Computed values

Ag2TeSO6 (space group Cm); PBEsol+D3 (remark: doubtful: it includes the strain energy of another functional's geometry); mixing energy relative to AgSO3 and AgTeO3 in the C2/m structure: 34.52 meV per atom